transition-state theory on optB88-vdW//r2SCAN+rVV10 run on methylated amorphous SiO2 (a model of SiOCH), with 2.8 Si-CH3 and 1.4 OH per nm², reaction [C2H3O2]* + Ru(acac)3 → acac* + [C2H3O2]Ru(acac)2 (Ru(acac)3 = tris(acetylacetonato)ruthenium) at a full inhibitor layer of acetic acid (bound by AcOH + OH* → C2H3O2* + H2O; 0.7 per nm²), 1.45 nm² cell, gas at 10 Pa (remark: not checked against measurements; a higher saddle may lie on the way; an unconfirmed saddle; crowded by its periodic images; one patch of a glass that a learned potential made; the by-product is still bonded; the slab may have a lower form; with estimated vibrations) finished: log10 of the net rate per site in s⁻¹, ignoring competing reactions (150 °C) = -19.9, log10 of the net rate per site in s⁻¹, ignoring competing reactions (250 °C) = -16.5, log10 of the net rate per site in s⁻¹, ignoring competing reactions (350 °C) = -14.7